vdW-DF3-opt2 run on BaPt2As2 (I4/mmm), (100) surface, 4.5 Å film finished: mean density of states in a window of roughly ±0.2 eV centred on EF = 0.911 states/eV per atom
EAM (force field) run on Fe4PdPt4 (#139) finished: θD from the mean sound velocity = 281.6 K
HSE06 run on Ta3W12Mo (#12) finished: mean density of states in a window of roughly ±0.4 eV centred on EF = 0.311 states/eV per atom
r²SCAN run on SrY3Zn4 (#123), Zr_Sr defect, 1 in 4 finished: substitution energy E_sub = -0.06 eV
EV93 run on eta-Fe5Si3, Al_Fe defect (15-fold site), 1 in 20 finished: mean density of states in a window of roughly ±0.4 eV centred on EF = 0.768 states/eV per atom, electron spin polarization in an energy window around EF = -47.79 %, highest spin moment of any atom = 2.019 μ_B
v2-sregTM run on MnAlSi (#129), (001) facet, 5.7 Å film finished: mean density of states in a window of roughly ±0.2 eV centred on EF = 0.476 states/eV per atom, electron spin polarization in an energy window around EF = 21.38 %, highest spin moment of any atom = 1.826 μ_B
AM05 run on TiAl3 (I4/mmm), Hf substituting for Ti (site 1 of 2), 25% Hf finished: mean density of states in a window of roughly ±0.4 eV centred on EF = 0.366 states/eV per atom
r²SCAN+D3(BJ)+SOC run on Ge2Si5C (#8), (010) facet, 9.2 Å film finished: valence band maximum below the vacuum level = 4.88 eV
HSE06 run on ordered Cu2CdSi0.5Ge0.5Se2Te2 (#1) finished: alloy formation enthalpy from the C2 parent compounds Cu2CdSiSe2Te2 and Cu2CdGeSe2Te2 = 0.712 meV atom⁻¹
HSEsol+SOC run on MgAuZn2 (I-4m2) finished: calculated energy gap = 0.00 eV
HISS run on YSc4AlN6 (C2/m), (100) surface, 4.7 Å film (remark: doubtful: the cell's symmetry or starting geometry may have kept it from a lower structure) finished: calculated energy gap = 0.18 eV
PBEsol run on Ti3AgCu4 (#25), neutral V_Cu defect (next to 4 Ag, 6 Cu and 2 Ti), 32-atom cell, from the pure elements finished: formation energy = 1.08 eV
PET-MAD-S 1.6 (machine-learned potential) run on Mg2BN2Br (#15), (010) facet, 9.9 Å film finished: surface energy per unit area = 0.86 J m-2
HISS run on WNi2 (P6/mmm), (10-10) surface, 14.0 Å film finished: electron work function = 4.88 eV
rev-vdW-DF2 run on TeS2 (#5), Se_S defect, 1 in 16 finished: substitution energy E_sub = 0.09 eV
HSE06+D3 run on SbTeBr (#156) finished: arithmetic mean of the Voigt and Reuss shear moduli = 11.70 GPa, Young's modulus (Voigt–Reuss–Hill average) = 29.10 GPa, elastic constant C11 = 56.75 GPa, elastic constant C12 = 14.72 GPa, elastic constant C13 = 8.36 GPa, elastic constant C33 = 19.20 GPa
r²SCAN run on Sc2SnO2 (#139) finished: lowest optical phonon frequency at Γ (imaginary shown as negative) = 59.22 1/cm
HSE06 run on TaNbNi (Fddd), (100) surface, 3.8 Å film (remark: doubtful: it includes the strain energy of another functional's geometry) finished: surface energy per unit area = 2.73 J m-2
PBEsol run on Zr3ON (#161) finished: cell volume per atom = 14.1 Å³/atom
r²SCAN run on Sc2AuGa3 (#156), (11-20) facet, 6.5 Å film finished: surface energy per unit area = 1.46 J m-2
r²SCAN run on SrPdRuGe2 (I-4m2), (100) surface, 4.2 Å film finished: electron work function = 3.94 eV
HISS run on BiMnO3 (#62), (100) facet, 11.2 Å film (remark: doubtful: this k-mesh is coarse for a metal) finished: valence band maximum below the vacuum level = 6.35 eV
r²SCAN50 run on ordered Sr0.75Ca0.25O (#221), P_O defect (next to 2 Ca and 4 Sr), 1 in 16 finished: calculated E_gap (HOMO-LUMO) = 4.109 eV, net spin magnetic moment per cell = 1 μ_B, highest spin moment of any atom = 0.633 μ_B
PET-OMat-S (machine-learned potential) run on LaPdSiGe (#38) finished: cell volume per atom = 20.6 Å³/atom